Calculated properties

- orthorhombic Ge₂Si in Cmcm, (001) surface plane, H-terminated 13.1 Å slab: PBE excess energy per unit surface area vs. the bulk and free H₂ molecules 0.238 J m⁻²
- diamond cubic Si, (001) surface plane, H-terminated 4.1 Å slab: PBE excess energy per unit surface area vs. the bulk and free H₂ molecules 0.463 J m⁻²
- diamond-cubic Ge in Fd-3m, (111) surface, 19.7 Å film, hydrogen-capped: PBE+D3 (remark: doubtful: it includes the strain energy of another functional's geometry) excess energy per unit surface area vs. the bulk and free H₂ molecules 0.400 J m⁻²
- trigonal SnSi₂Ge₃ in P3m1, (112̄0) surface plane, H-terminated 6.1 Å slab: PET-OMat-S (machine-learned potential) excess energy per unit surface area vs. the bulk and free H₂ molecules 0.133 J m⁻²
- rhombohedral ordered Sn₀.₅Ge₀.₅ in R3̄m, (0001) surface plane, H-terminated 21.5 Å slab: LDA (remark: doubtful: it includes the strain energy of another functional's geometry) excess energy per unit surface area vs. the bulk and free H₂ molecules 0.316 J m⁻²
- monoclinic ordered Ge₀.₂₅Si₀.₇₅ in P2₁/m, (010) surface plane, H-terminated 7.8 Å slab: SevenNet-0 (machine-learned potential) excess energy per unit surface area vs. the bulk and free H₂ molecules 0.032 J m⁻²
- wurtzite Si₀.₅Ge₀.₅ in P6₃mc, (101̄0) surface plane, H-terminated 10.1 Å slab: PBEsol excess energy per unit surface area vs. the bulk and free H₂ molecules 0.243 J m⁻²
- α-Sn in Fd3̄m, (001) surface plane, H-terminated 8.3 Å slab: PBE excess energy per unit surface area vs. the bulk and free H₂ molecules 0.640 J m⁻²
- hexagonal ordered Si₀.₅Sn₀.₅ in P6̄m2, (0001) surface plane, H-terminated 14.1 Å slab: PBE excess energy per unit surface area vs. the bulk and free H₂ molecules 0.416 J m⁻²
- wurtzite SiC, (112̄0) surface plane, H-terminated 12.3 Å slab: PBE (remark: doubtful: it includes the strain energy of another functional's geometry) excess energy per unit surface area vs. the bulk and free H₂ molecules -0.110 J m⁻²
- monoclinic ordered Sn₀.₂₅Si₀.₂₅Ge₀.₅ in C2/m, (001) surface plane, H-terminated 21.3 Å slab: PBE excess energy per unit surface area vs. the bulk and free H₂ molecules 0.513 J m⁻²
- body-centered tetragonal C, (101) surface plane, H-terminated 8.6 Å slab: r2SCAN+D4 (remark: doubtful: it includes the strain energy of another functional's geometry) excess energy per unit surface area vs. the bulk and free H₂ molecules -0.476 J m⁻²
- Sn2SiGe3 in P3m1, (11-20) surface, 6.3 Å film, hydrogen-capped: MACE-MPA-0 (machine-learned potential) excess energy per unit surface area vs. the bulk and free H₂ molecules 0.264 J m⁻²
- orthorhombic ordered Sn₀.₂₅Si₀.₇₅ in Fmm2, (010) surface plane, H-terminated 9.6 Å slab: PET-MAD-S 1.6 (machine-learned potential) excess energy per unit surface area vs. the bulk and free H₂ molecules 0.383 J m⁻²
- Ge5Sn in P3m1, (11-20) surface, 8.2 Å film, hydrogen-capped: MACE-MPA-0 (machine-learned potential) excess energy per unit surface area vs. the bulk and free H₂ molecules 0.314 J m⁻²
- monoclinic ordered Sn₀.₄Ge₀.₆ in C2/m, (100) surface plane, H-terminated 6.2 Å slab: vdW-DF-C09 (remark: doubtful: it includes the strain energy of another functional's geometry) excess energy per unit surface area vs. the bulk and free H₂ molecules 0.424 J m⁻²
- tetragonal SnSi₂ in I4̄m2, (100) surface plane, H-terminated 8.3 Å slab: PBE excess energy per unit surface area vs. the bulk and free H₂ molecules 0.194 J m⁻²
- monoclinic GeSi₂ in C2/c, (001) surface plane, H-terminated 12.9 Å slab: PET-OMat-S (machine-learned potential) excess energy per unit surface area vs. the bulk and free H₂ molecules 0.105 J m⁻²
- Si3Ge2Sn in Imm2, (100) surface, 8.0 Å film, hydrogen-capped: r²SCAN (remark: doubtful: it includes the strain energy of another functional's geometry) excess energy per unit surface area vs. the bulk and free H₂ molecules 0.236 J m⁻²
- SnGe3 in P-3m1, (10-10) surface, 14.4 Å film, hydrogen-capped: PBEsol excess energy per unit surface area vs. the bulk and free H₂ molecules 0.289 J m⁻²
- Ge4Si in C2/m, (001) surface, 11.0 Å film, hydrogen-capped: LDA (remark: doubtful: it includes the strain energy of another functional's geometry) excess energy per unit surface area vs. the bulk and free H₂ molecules 0.209 J m⁻²